| formula | symmetry | case | method | remark | result | experiment |
|---|---|---|---|---|---|---|
| Ba3AlN3 | P6_3/m, #176 | neutral point defect Va_Ba, 42-atom cell, from the pure elements | MS0 | doubtful: it includes the strain energy of another functional's geometry | formation energy E_f 4.33 eV | - |
| FeGa4In | I4/mcm, #140 | - | vdW-DF2 | - | V/N 21.1 Å³/atom | - |
| Ca3Zn2Ga | P-3m1 | - | GGA-PBEsol | - | V/N 23.6 Å³/atom | - |
| InSbSTe2 | P1, #1 | neutral point defect Va_In (site 2 of 2), 30-atom cell | r2SCAN+D3(BJ) | - | average nearest-neighbor outward relaxation at the defect site -0.116 Å; maximum atomic displacement in the host lattice 1.009 Å | - |
| Na4LiI5 | Immm | (100) surface, 8.9 Å film | HSE06 | - | electron affinity 2.09 eV | - |
| AgInSeTe | R3m | (11-20) surface, 8.9 Å film | r²SCAN | - | ionization potential (IP) 5.32 eV | - |
| SrCaSe3S | Aem2 | - | WC | doubtful: it includes the strain energy of another functional's geometry | enthalpy of formation -1.36 eV/atom | - |
| P | Amm2, #38 | neutral point defect Va_P (site 3 of 4), 24-atom cell | GW (G0W0@r2SCAN) | - | calculated maximum gap around the Fermi energy 0.671 eV; calculated energy separation between the highest filled and lowest empty states 0.480 eV | undoped P (A17, Cmce): band gap = 0.3 eV |
| (100)-oriented Pd4Cu5 surface | I4/mmm, #139 | 8.0 Å film | WC | - | surface energy γ 2.12 J/m^2 | - |
| Au4ZnCdSi2Se8 | Pm | - | PET-OMat-S+D3(BJ) (machine-learned potential) | - | enthalpy of formation -0.22 eV/atom | - |
| (110)-oriented Sr4ZnIn3 surface | P4/mmm, #123 | 11.1 Å film | LDA | doubtful | mean density of states in a window of roughly ±0.2 eV centred on E_F 0.556 states/eV per atom | - |
| CrO2 | Pnma, #62 | point defect S_O (site 2 of 2), 6.25% S | r²SCAN | - | mean density of states in a window of roughly ±0.4 eV centred on E_F 0.340 states/eV per atom; degree of spin polarisation around E_F 99.78 %; net spin magnetisation per cell 16 μB; maximum atom-resolved spin moment 2.370 μB | - |
| ZrTi3Sb2P2 | P3m1, #156 | neutral point defect Ti_Sb (next to 6 Ti), 32-atom cell | r²SCAN | - | average nearest-neighbor outward relaxation at the defect site 0.028 Å; maximum atomic displacement in the host lattice 0.036 Å | - |
| La8AgGa2 | P-1, #2 | neutral point defect Ga_i, 33-atom cell | HISS | doubtful: the average over energy may be far from the value at the Fermi level itself, and can even change the other way | mean density of states in a window of roughly ±0.4 eV centred on E_F 0.741 states/eV per atom | - |
| (11-20)-oriented VTi3C3N surface | R3m, #160 | 4.5 Å film | LDA | - | calculated bandgap 0.00 eV | - |
| Sc4Ga2O | I4/mmm | (100) surface, 8.4 Å film | r²SCAN | - | workfunction 3.05 eV | - |
| (10-10)-oriented Sr3AuIn3Ge2 surface | P-62m, #189 | 6.5 Å film | vdW-DF3-opt2 | - | workfunction 3.31 eV | - |
| InAl2NP2 | I-4m2, #119 | neutral point defect Li_i, 30-atom cell | r²SCAN | - | calculated maximum gap around the Fermi energy 0.555 eV; calculated energy separation between the highest filled and lowest empty states 0.000 eV | - |
| Se2Te | C2, #5 | - | rev-vdW-DF2 | doubtful | strong-absorption edge at α = 10 × 10⁴ cm⁻¹ 0.773 eV | - |
| Ru6IrAg | P4/mmm, #123 | - | r2SCAN+SOC | - | mean density of states in a window of roughly ±0.4 eV centred on E_F 1.135 states/eV per atom | - |
| Mg3La3Au2In | P-62m | (10-10) surface, 13.1 Å film | MS-B86bl | - | calculated bandgap 0.00 eV | - |
| HfZr3NbN5 | I4mm, #107 | neutral point defect Nb_Hf, 50-atom cell | GGA-PBEsol | doubtful: the cells may differ in a second way, such as a distortion that only some of them made, so their differences needn't come from the stated change | mean density of states in a window of roughly ±0.4 eV centred on E_F 0.350 states/eV per atom | - |
| BaSrSn2O4 | Pmm2 | - | r2SCAN0 | - | calculated bandgap 2.85 eV | - |
| PdNiGe | P4/nmm | Al substituting for Pd, 1 in 8 | HSE06 | - | mean density of states in a window of roughly ±0.4 eV centred on E_F 0.273 states/eV per atom | - |
| Ni2GaGe2 | Pmmn | - | LDA | - | mean density of states in a window of roughly ±0.2 eV centred on E_F 0.372 states/eV per atom | - |
| TiSn4S9Se | Cm, #8 | sheet, 1 layer | rVV10 | - | electron affinity 5.97 eV | - |
| Y3Pt | Pnma | (001) surface, 9.7 Å film | GGA-PBEsol | - | workfunction 3.42 eV | - |
| YIr3 | C2/m, #12 | - | HISS | - | mean density of states in a window of roughly ±0.4 eV centred on E_F 0.560 states/eV per atom | - |
| Li3NdBi2 | P-3m1, #164 | - | WC | - | total magnetic moment per atom 0.53 μ_B/atom | - |
| MoPt2Cu | P4/mmm | (110) surface, 5.8 Å film | r2SCAN+SOC | - | mean density of states in a window of roughly ±0.2 eV centred on E_F 0.634 states/eV per atom | - |
| Ta2TiO6 | C2/m, #12 | point defect N_O (site 4 of 5), 8.33% N | HSE06 | - | net spin magnetisation per cell 2.994 μB; maximum atom-resolved spin moment 0.810 μB | - |
| La2Rh3ZnSi4 | P-4m2, #115 | neutral point defect Va_Zn, 40-atom cell | HSE06 | - | mean density of states in a window of roughly ±0.4 eV centred on E_F 0.505 states/eV per atom | - |